First-principles data

When a (101)-oriented surface of PtCd (P4/mmm, No. 123) is calculated with DFT-r2SCAN, the surface energy is 1.18 J m-2.

We ran DFT-r2SCAN on a (01-12)-oriented surface of SrZnO2 (P3121, No. 152) and found that its surface energy is 0.96 J m-2.